Computed values

- VSe in P63/mmc, +2% uniaxial strain along [0001]: SCAN (remark: not the ground state) net moment 1.50 μB/atom
- NaIn2I3 in Immm, -4.5% biaxial strain in the (010) plane: PBE0+SOC computed band gap 2.36 eV
- Cu₄PtIr₃ in P4/mmm, on the lattice of Ir3PtAl4: HSE06 computed band gap 0.00 eV
- GaAl₂Rh₃Ir₃Sc₃ in Imm2: PBEsol volume 14.7 Å³/atom